Simulation summary

crystal & symmetry & case & theory & calculated band gap [eV] \\
\hline
ordered MoSe₀.₅S₁.₅ & - & isolated sheet, uniaxial strain of -1.2% parallel to the shortest primitive vector & HSE06@PBE & 2.32 \\
orthorhombic NaFeF₃ & Cmcm & opposite spins on successive (001) layers & r2SCAN meta-GGA & 1.18 \\